Simulation summary

LiNb3O8 [P2_1/c], Li_Nb + Nb_Li antisite pair, charge: 0 by DFT-r2SCAN → E_f (close antisite pair) 1.31 eV